Computed values

- MoMnSr2O6 in P1, no. 1: HSE06 hybrid DFT calculated band gap 1.0 eV
- TiLiCsSe3 in Cmcm, no. 63: r2SCAN+rVV10 calculated band gap 1.0 eV
- C2H4Ba2F2O6S2 in P21/c, no. 14: HSE06 hybrid DFT calculated band gap 7.8 eV
- lithium bisulfide in Pmc21, no. 26: HSE06 hybrid DFT calculated band gap 4.7 eV
- V3SrTl2F12 in C2/m, no. 12: r2SCAN+U calculated band gap 0.0 eV
- C10H8BrNO2 in P-1: r2SCAN+rVV10 calculated band gap 3.0 eV
- PtAg3Cl8 in C222, no. 21: HSE06 hybrid DFT calculated band gap 0.0 eV
- AuCoZr4 in P4/mmm, no. 123: r2SCAN meta-GGA calculated band gap 0.0 eV
- GaNa3K6Sb4 in P63/mmc, no. 194: HSE06 hybrid DFT calculated band gap 1.4 eV
- NiGeP in P21/c, no. 14: HSE06 hybrid DFT calculated band gap 0.0 eV
- CaNF in C2/m, no. 12: HSE06 hybrid DFT calculated band gap 2.0 eV
- Sn8Ni3La4 in Pmm2, no. 25: r2SCAN meta-GGA calculated band gap 0.0 eV
- RhNi2La6 in P21/c, no. 14: r2SCAN meta-GGA calculated band gap 0.0 eV
- Ga2CuPtCa in P4/nmm, no. 129: r2SCAN meta-GGA calculated band gap 0.0 eV
- CoC34O4 in R-3m, no. 166: HSE06 hybrid DFT calculated band gap 1.7 eV
- SC16 GaAs in Pa-3: HSE06 hybrid DFT calculated band gap 0.0 eV; vs experimental value: GaAs (phase not stated): band gap 1.43 eV (near room temperature)